First-principles data

- single Sn atom on unsupported 1H-phase MoSe2 monolayer with a Mo vacancy and three of the Se atoms bonded to it also missing, cut from the upper face: HSE06+rVV10 on r2SCAN+rVV10 geometries (remark: the same calculation in r2SCAN+rVV10 missed its lab check) binding energy (at its deepest site, against the free atom, positive if bound) 3.61 eV, energy relative to an adatom on the pristine sheet (at its deepest site) -2.50 eV
- non-crystalline SiO2 with 4.1 surface OH groups per square nanometer, reaction Mo(MeCp)(CO)2(NO) → Mo(MeCp)(CO)(NO)* + CO (Mo(MeCp)(CO)2(NO) = dicarbonyl(methylcyclopentadienyl)(nitrosyl)molybdenum), 1.45 nm² cell, gas at 10 Pa: transition-state theory on rev-vdW-DF2//r2SCAN+rVV10 (remark: this method missed its lab check on sticking probabilities; a lower path may exist; one patch of a glass that a learned potential made; the slab has a lower form; with estimated vibrations) log10 of the rate constant of the reaction from the adsorbed state in s⁻¹ (250 °C) -4.9
- fluorinated (-111)-oriented slab of monoclinic ZrO2 with 18.0 × 10¹⁴ fluorine atoms per cm², reaction Zr* + 4 F* + 3 Si(CH3)3(OCH3)(g) → Zr vacancy + ZrF(OCH3)3(g) + 3 SiF(CH3)3(g) at a top Zr atom (originally bonded to already come out onto the surface, 6.4 Å from its site, and has 6 F), in a rebuilt form of the surface, 1.33 nm² cell: RPBE//r2SCAN+rVV10 (remark: r2SCAN+rVV10 missed its lab check on which materials etch; the surface has many rebuilt forms, and lower ones may exist; the surface is metastable, as it has a lower form) overall reaction energy per atom removed 0.55 eV
- gas-phase oxidative addition Ru(cymene) + H2 → RuH2(cymene), cymene: p-cymene: ωB97M-V//ωB97X-D3(BJ) (ωB97X-V for some structures) (remark: this method missed its lab check on activation energies; DFT didn't confirm the whole path) transition-state enthalpy at 298 K (relative to the separated reactants, triplet path, step 2 of 2) -67.4 kJ/mol